First-principles data

DFT (PBEsol) gives Hf₄CrCN₄ [I4mm] a formation energy of -1.52 eV per atom.